Computed values

formula; space group; case; theory; remark; result
orthorhombic Zr3AlN; No. 63; Hf substituting for Zr (Hf_Zr) (14-fold site), 8.33% Hf; HSE06; -; density of states within about 0.4 eV of the Fermi energy 0.414 states/eV per atom
Sr3Ga8; P-1; neutral Sr vacancy (14-fold site), 44-atom cell; v2-sregTM; -; density of states within about 0.4 eV of the Fermi energy 0.411 states/eV per atom
hexagonal Sc2Co12P7; No. 174; neutral Sc-site vacancy (V_Sc) (18-fold site), 42-atom cell; r²SCAN; doubtful: the average over energy may be far from the value at the Fermi level itself, and can even change the other way; "density of states within about 0.4 eV of the Fermi energy 0.494 states/eV per atom; spin polarisation of the electronic states near the Fermi level 8.89 %"
monoclinic Ta2Nb4C3; No. 8; -; mBEEF; -; density of states within about 0.4 eV of the Fermi energy 0.388 states/eV per atom
rhombohedral CoPt2Al4; No. 166; -; HSE06; -; density of states within about 0.4 eV of the Fermi energy 0.136 states/eV per atom
tetragonal YAlGe; No. 139; -; r²SCAN+rVV10; -; density of states within about 0.4 eV of the Fermi energy 0.387 states/eV per atom
Ba2Al4Si3Ge; P-4m2; -; LDA; -; density of states within about 0.4 eV of the Fermi energy 0.360 states/eV per atom
monoclinic CaNi4Al8; No. 12; neutral Al-site vacancy (V_Al) (14-fold site), 26-atom cell; r²SCAN+rVV10; -; density of states within about 0.4 eV of the Fermi energy 0.354 states/eV per atom
tetragonal Nb4VGa3; No. 140; -; HISS; -; density of states within about 0.4 eV of the Fermi energy 0.399 states/eV per atom
hexagonal Ti2RhGa3; No. 194; Pb substituting for Ga (Pb_Ga) (11-fold site), 1 in 18; BEEF-vdW; -; density of states within about 0.4 eV of the Fermi energy 0.623 states/eV per atom
Ba3Sr2Pd; Immm; In substituting for Pd, 16.7% In; BEEF-vdW; -; density of states within about 0.4 eV of the Fermi energy 1.194 states/eV per atom
cubic ZrCo4Pd; No. 216; neutral Pd-site vacancy (V_Pd), 24-atom cell; HISS; -; "density of states within about 0.4 eV of the Fermi energy 0.329 states/eV per atom; spin polarisation of the electronic states near the Fermi level -9.86 %; net μ_spin per cell 24.14 μ_B; largest atomic spin magnetic moment 1.978 μ_B"
trigonal Pt3TeS2Se3; No. 156; -; HSE12s; doubtful; density of states within about 0.4 eV of the Fermi energy 0.119 states/eV per atom
monoclinic Ga8Al2N4As5P; No. 6; -; PBEsol; -; "density of states within about 0.4 eV of the Fermi energy 0.113 states/eV per atom; energy relative to the composition-weighted average of Ga4AlN2P3 and Ga4AlN2As3 in their R3m forms 3.238 meV/atom"
monoclinic RuCoNi6Si8; No. 6; Ge substituting for Si (Ge_Si) (site 7 of 8), 1 in 16; r²SCAN+rVV10; -; density of states within about 0.4 eV of the Fermi energy 0.274 states/eV per atom
trigonal Zr3Ti3Ge2Si; No. 157; neutral Ti-site vacancy (V_Ti), 27-atom cell; LDA; -; density of states within about 0.4 eV of the Fermi energy 0.884 states/eV per atom
monoclinic Ca3Au9Sn2; No. 12; neutral He at an interstitial site (He_i), 28-atom cell; r²SCAN; -; density of states within about 0.4 eV of the Fermi energy 0.329 states/eV per atom
LaIr2Zn2B; P4/mmm; neutral La vacancy, 24-atom cell; LDA; -; density of states within about 0.4 eV of the Fermi energy 0.357 states/eV per atom
hexagonal Mg3Hf3Zr; No. 176; -; r²SCAN; -; density of states within about 0.4 eV of the Fermi energy 0.793 states/eV per atom
OsO2Cl2; -; F substituting for Cl (F_Cl) in a sheet, 1 in 8; LDA; -; density of states within about 0.4 eV of the Fermi energy 0.687 states/eV per atom
orthorhombic Mg4YAg; No. 51; -; HSE06; -; density of states within about 0.4 eV of the Fermi energy 0.403 states/eV per atom
NaCu4SeS3; P3m1; -; PBEsol; -; density of states within about 0.4 eV of the Fermi energy 0.265 states/eV per atom
rhombohedral Zr2Nb2C3; No. 166; neutral Zr-site vacancy (V_Zr), 28-atom cell; r²SCAN+SOC; -; density of states within about 0.4 eV of the Fermi energy 0.453 states/eV per atom
orthorhombic InTeS; No. 63; -; WC; -; density of states within about 0.4 eV of the Fermi energy 0.216 states/eV per atom
Pd8Al2Sb; C2/m; -; HSE03; -; density of states within about 0.4 eV of the Fermi energy 0.326 states/eV per atom
monoclinic Ge5Si2C9; No. 6; Li substituting for Si (Li_Si) (next to 1 C), 12.5% Li; PBEsol; -; density of states within about 0.4 eV of the Fermi energy 0.162 states/eV per atom
triclinic V2MoSe6; No. 2; W substituting for Mo (W_Mo), 1 in 4; r²SCAN+D3(BJ); -; density of states within about 0.4 eV of the Fermi energy 0.403 states/eV per atom
Nb3Se2; -; two-dimensional crystal; mBEEF; doubtful; density of states within about 0.4 eV of the Fermi energy 0.412 states/eV per atom
tetragonal TaRh2; No. 141; -; PBEsol; -; density of states within about 0.4 eV of the Fermi energy 0.574 states/eV per atom
Mg3PdGa2Al3; P31m; neutral Mg vacancy, 27-atom cell; r²SCAN; -; density of states within about 0.4 eV of the Fermi energy 0.353 states/eV per atom
rhombohedral Ta6TiC7; No. 166; Mo substituting for Ta (Mo_Ta) (site 3 of 3), 5.56% Mo; r²SCAN; -; density of states within about 0.4 eV of the Fermi energy 0.305 states/eV per atom
monoclinic Ga6N5As; No. 8; neutral Ga-site vacancy (V_Ga) (site 5 of 6), 24-atom cell; HSE06; doubtful: a label or description may not fit the structure that was computed; density of states within about 0.4 eV of the Fermi energy 0.104 states/eV per atom